Formula  Symmetry  Functional  Remark  Enthalpy of formation [eV per atom]  expt.
ZrC  R-3m  DFT-LDA  -  0.22  ZrC (Fm-3m): formation enthalpy = -44.4 kcal/mol (298 K)
Ru₂Pd₂Si₃Ge  Pm, no. 6  DFT-LDA  doubtful: it includes the strain energy of another functional's geometry  -0.59  -
CuAl₂B₆  R-3m, no. 166  GGA-PBEsol  -  0.03  -
MoVS₂Se₂  P3m1, no. 156  PBE+D3(BJ)  -  -0.83  -
zircon-type ScAsO₄  I4₁/amd, no. 141  GGA-PBEsol  -  -2.33  -
CsCuS₂  Cmcm, no. 63  GGA-PBEsol  -  -0.59  -
NaNbO₂  R-3m, no. 166  GGA-PBE  -  -2.05  -
Ta₂NbGe₆  C222, no. 21  PET-OMat-S (machine-learned potential)  -  -0.27  -
YAlN₂  R-3m, no. 166  r2SCAN+rVV10  doubtful: it includes the strain energy of another functional's geometry  -1.57  -
Li2VTe2  P-4m2  WC  doubtful: it includes the strain energy of another functional's geometry  -0.47  -
CdZnAsI  R3m, no. 160  PET-MAD-S 1.6+D3(BJ) (machine-learned potential)  -  -0.37  -
RbLiTa₂O₆  R3m, no. 160  SevenNet-l3i5 (machine-learned potential)  -  -2.59  -